Simulation summary

Compound, Case, Theory, Remark, "Log10 of the permeability in mol/(m s Pa) (that cell's, dilute gas, 25 °C)", "Log10 of the permeability in mol/(m s Pa) (that cell's, dilute gas, 200 °C)", "Log10 of the permeability in mol/(m s Pa) (that cell's, dilute gas, 400 °C)", "Log10 of the permeability in mol/(m s Pa) (that cell's, dilute gas, 900 °C)"
densified SiO2 glass, "one Cl2 molecule, single-cell bottleneck in a ring containing 9 silicon and 9 oxygen atoms, center-to-nearest-atom distance 1.81 Å in the pristine glass, closest approach 2.54 Å between Cl and O", transition-state theory on r2SCAN+rVV10, "not checked against measurements; the glass is a bond-switching model; for the intact gas, which may also react with the glass; uncertain by an order of magnitude or more; a real film may be far more permeable", -72.5, -51.8, -41.3, -30.6